Simulation summary

[HSE06] rutile germanium dioxide (P42/mnm, tetragonal), Ni-for-Ge substitution, charge -1, spin 1/2, about D2h symmetry, nucleus: O with 2 Ge at 1.85 to 1.88 Å and 1 Ni at 1.88 Å, 1.88 Å from the atom with the most spin, mean of 4 alike: ¹⁷O A-tensor eigenvalue of smallest magnitude = -10.7 MHz, principal component of A(¹⁷O) with the second-largest magnitude = -13.4 MHz, principal component of A(¹⁷O) with the largest absolute value = -13.6 MHz, A_iso^core(¹⁷O) = -2.18 MHz
[HSE06] quartz (silica) (P3221, trigonal), Cu in an interstitial position adjacent to a C-for-O substitution, charge +2, spin 1/2, about C1 symmetry, nucleus: O with 2 Si at 1.60 to 1.61 Å, 2.67 Å from the atom with the most spin (remark: may be spin-contaminated): ¹⁷O A-tensor eigenvalue of smallest magnitude = -16.8 MHz, principal component of A(¹⁷O) with the second-largest magnitude = -18.5 MHz, principal component of A(¹⁷O) with the largest absolute value = -32.9 MHz, A_iso^core(¹⁷O) = 4.29 MHz
[HSE06] ordered Hf0.5Zr0.5O2 (Pc, monoclinic), Sc-for-Hf substitution, polar orthorhombic phase, Hf and Zr in alternate (001) planes, charge 0, spin 1/2, about C1 symmetry, nucleus: O with 2 Hf at 2.03 to 2.22 Å and 1 Zr at 2.16 Å, 2.58 Å from the atom with the most spin (remark: a lower, rearranged state exists): ¹⁷O A-tensor eigenvalue of smallest magnitude = 0.20 MHz, principal component of A(¹⁷O) with the second-largest magnitude = 0.45 MHz, principal component of A(¹⁷O) with the largest absolute value = -43.3 MHz, A_iso^core(¹⁷O) = 12.3 MHz
[HSE06] bixbyite indium oxide (Ia-3, cubic), N-for-O substitution adjacent to an Al-for-In substitution, charge +2, spin 1/2, on the In site with 6 O at a mean 2.19 Å, about C1 symmetry, nucleus: O with 1 N at 1.37 Å and 2 In at 2.28 to 2.36 Å, 1.37 Å from the atom with the most spin: ¹⁷O A-tensor eigenvalue of smallest magnitude = 13.8 MHz, principal component of A(¹⁷O) with the second-largest magnitude = 17.2 MHz, principal component of A(¹⁷O) with the largest absolute value = -95.1 MHz, A_iso^core(¹⁷O) = 29.4 MHz